Calculated properties

Task: estimate the HSE06 ΔSCF on r2SCAN geometries result for the O vacancy next to a Li atom occupying a Zn lattice site (V_O–Li_Zn) in indium gallium zinc oxide (No. 10) (Ga and Zn ordered in rows, charge -1, on the O site with 1 Zn at 1.98 Å and 3 In at 2.15 to 2.17 Å, atom: In with 5 O at 2.22 to 2.27 Å, 2.0 Å from the defect) (remark: such values missed their lab check, which had only other elements).
Answer: In 3d XPS chemical shift vs. the equivalent site in the defect-free crystal -0.61 eV and In 3d core-level shift with respect to the site-averaged pristine bulk value -0.59 eV

Q: What does r2SCAN ΔSCF give for an In atom (neighbours O at 2.05, 2.07, 2.13 and 2.14 Å; H at 2.00 Å; nearest metal In at 3.30 Å; 2.0 Å from the defect) at interstitial H (charge -1; as H on metal; nearest metals In at 2.0 Å, In at 2.0 Å, In at 2.3 Å, Zn at 3.0 Å and Zn at 3.0 Å) in amorphous In-Ga-Zn oxide (In:Ga:Zn = 4:2:3) (remark: not checked against measurements; a learned potential made the glass; usually not the lowest form at this charge; includes a lasting rearrangement of the glass; without the cell's charged background, about 0.2 eV higher per unit of positive charge)?
A: The In 3d XPS binding energy shift vs. the mean over In atoms in the defect-free film is -0.10 eV.

Task: estimate the r2SCAN ΔSCF result for an In atom (neighbours O at 2.05, 2.13, 2.19, 2.24 and 2.36 Å; H at 1.91 Å; nearest metal Ga at 3.06 Å; 1.91 Å from the defect) at an O vacancy holding two H (charge 0; as two H on metals; the missing O was bonded to 3 In and 1 Zn; nearest metals In at 2.0 Å, In at 2.2 Å, In at 2.3 Å, Zn at 3.1 Å and Ga at 3.6 Å) in In-Ga-Zn oxide (amorphous, 2:1:1 metal atomic ratio) (remark: not checked against measurements; a learned potential made the glass).
Answer: In 3d XPS binding energy shift vs. the mean over In atoms in the defect-free film 0.21 eV

Q: What does LAK ΔSCF on r2SCAN geometries give for an In atom (neighbours O at 2.08, 2.14, 2.18, 2.22, 2.31 and 2.37 Å; nearest metal In at 3.32 Å) in amorphous In2O3 (defect-free, quenched sample 1) (remark: not checked against measurements; a learned potential made the glass)?
A: The In 3d XPS binding energy shift vs. the mean over In atoms in the defect-free film is -0.02 eV.

Q: What does LAK ΔSCF on r2SCAN geometries give for an In atom (with a share of the trapped electrons; neighbours O at 2.10, 2.11, 2.11, 2.15 and 2.53 Å; nearest metal In at 2.88 Å; 6.21 Å from the defect) at interstitial H (charge -1; as a hydroxyl; nearest metals Zn at 2.2 Å, In at 2.4 Å, In at 2.6 Å, Ga at 2.7 Å and Zn at 3.2 Å) in In-Ga-Zn oxide (amorphous, 4:1:1 metal atomic ratio) (remark: not checked against measurements; a learned potential made the glass; the structure isn't a minimum in HSE06; metals trap two of the electrons, and in HSE06 such forms are almost never as stable as charge +1; includes a lasting rearrangement of the glass; without the cell's charged background, about 0.2 eV higher per unit of positive charge)?
A: The In 3d XPS binding energy shift vs. the mean over In atoms in the defect-free film is -0.41 eV.